ωB97M(2)//PBE0-D3(BJ) predicts that the gas-phase reaction Mg(dmamp)2 → Mg(dmamp) + dmamp (dmamp: 1-dimethylamino-2-methyl-2-propoxo) (remark: not checked against measurements) has a reaction enthalpy for bond cleavage at 298 K of 487.4 kJ/mol.
PBE0-D3(BJ) gives the gas-phase reaction Zr(nPr)Cl3 → ZrCl3 + nPr (remark: not checked against measurements) a reaction enthalpy for bond cleavage at 298 K of 272.4 kJ/mol and a ΔrS(298 K, 1 bar) of 179 J/(mol K).
r2SCAN-D4//PBE0-D3(BJ) gives the gas-phase reaction TeMeBr → TeMe + Br (remark: spin-orbit coupling is treated only roughly) a reaction enthalpy for bond cleavage at 298 K of 214.1 kJ/mol.
ωB97M-V//PBE0-D3(BJ) gives the gas-phase reaction NbCl5(AsH3) → NbCl5 + AsH3 (remark: not checked against measurements) a reaction enthalpy for bond cleavage at 298 K of 40.7 kJ/mol, a ΔG_rxn at 298 K and 1 bar of -4 kJ/mol, a ΔG_rxn at 500 K and 1 bar of -36 kJ/mol and a ΔG_rxn at 700 K and 1 bar of -67 kJ/mol.
ωB97M-V//PBE0-D3(BJ) predicts that the gas-phase reaction LaCl3(NMe3) → LaCl3 + NMe3 (remark: not checked against measurements) has a reaction enthalpy for bond cleavage at 298 K of 140.7 kJ/mol, a ΔG_rxn at 298 K and 1 bar of 91 kJ/mol, a ΔG_rxn at 500 K and 1 bar of 55 kJ/mol and a ΔG_rxn at 700 K and 1 bar of 19 kJ/mol.
ωB97M-V//PBE0-D3(BJ) predicts that the gas-phase reaction Hf(NMe2)3(Me-amd) → Hf(NMe2)3 + Me-amd (Me-amd: N,N'-dimethylacetamidinato) (remark: not checked against measurements) has a reaction enthalpy for bond cleavage at 298 K of 476.8 kJ/mol, a ΔG_rxn at 298 K and 1 bar of 419 kJ/mol, a ΔG_rxn at 500 K and 1 bar of 378 kJ/mol and a ΔG_rxn at 700 K and 1 bar of 337 kJ/mol.
r2SCAN-D4//PBE0-D3(BJ) predicts that the gas-phase reaction Pb(OiPr)2 → Pb(OiPr) + OiPr (remark: not checked against measurements) has a reaction enthalpy for bond cleavage at 298 K of 267.0 kJ/mol.
r2SCAN-D4//PBE0-D3(BJ) predicts that the gas-phase reaction ZrCp2(NEt2)2 → ZrCp2(NEt2) + NEt2 (remark: not checked against measurements) has a reaction enthalpy for bond cleavage at 298 K of 255.7 kJ/mol.
ωB97M-V//PBE0-D3(BJ) gives the gas-phase reaction WF6(NH3) → WF6 + NH3 (remark: this method missed its lab check) a reaction enthalpy for bond cleavage at 298 K of 46.8 kJ/mol, a ΔG_rxn at 298 K and 1 bar of 6 kJ/mol, a ΔG_rxn at 500 K and 1 bar of -22 kJ/mol and a ΔG_rxn at 700 K and 1 bar of -50 kJ/mol.
ωB97M(2)//PBE0-D3(BJ) predicts that the gas-phase reaction PH2(NHMe) → PH2 + NHMe (remark: not checked against measurements) has a reaction enthalpy for bond cleavage at 298 K of 308.0 kJ/mol.
CCSD(T)//PBE0-D3(BJ) predicts that the gas-phase reaction SiCl3(acac) → SiCl2(acac) + Cl (acac: acetylacetonato) has a reaction enthalpy for bond cleavage at 298 K of 267.5 kJ/mol.
ωB97M(2)//PBE0-D3(BJ) gives the gas-phase reaction B(NEt2)3 → B(NEt2)2 + NEt2 (remark: not checked against measurements) a reaction enthalpy for bond cleavage at 298 K of 455.7 kJ/mol.
ωB97M-V//PBE0-D3(BJ) predicts that the gas-phase reaction CH3Cl → CH2Cl + H has a reaction enthalpy for bond cleavage at 298 K of 414.4 kJ/mol, a ΔG_rxn at 298 K and 1 bar of 377 kJ/mol, a ΔG_rxn at 500 K and 1 bar of 350 kJ/mol and a ΔG_rxn at 700 K and 1 bar of 321 kJ/mol.
ωB97M(2)//PBE0-D3(BJ) gives the gas-phase reaction SnCl3(acac) → SnCl3 + acac (acac: acetylacetonato) (remark: not checked against measurements) a reaction enthalpy for bond cleavage at 298 K of 313.0 kJ/mol.
r2SCAN-D4//PBE0-D3(BJ) predicts that the gas-phase reaction AsMe2(SiMe3) → AsMe2 + SiMe3 has a reaction enthalpy for bond cleavage at 298 K of 256.8 kJ/mol.
PBE0-D3(BJ) gives the gas-phase reaction AsMeCl2 → AsCl2 + Me a reaction enthalpy for bond cleavage at 298 K of 258.3 kJ/mol and a ΔrS(298 K, 1 bar) of 157 J/(mol K).